First-principles data

According to GGA-PBEsol, Cl interstitial at the 1/2⟨110⟩ edge dislocation in Ir (Fm-3m, #225) (Burgers vector 1/2⟨110⟩, line along ⟨112⟩, glide plane (111), one defect per 9.4 Å of line) has a dNN(Cl) at the dislocation core of 2.31 Å, a Loewdin partial charge of the chlorine atom at the dislocation core of 0.08 e, a distance of the lowest-energy site from the dislocation core centre of 2.0 Å and a Voronoi excess volume of its most favourable core site before segregation of 5.2 %.